First-principles data

[r²SCAN] La1 N2 Ta1 Te1 in P4mm, No. 99 (remark: doubtful: the gap is so narrow that the bands may be inverted): harmonic mean of the directional hole effective masses = 0.373 mₑ
[HSE] La1 Li2 Lu1 Te4 in P2/m, No. 10: calculated energy gap = 1.69 eV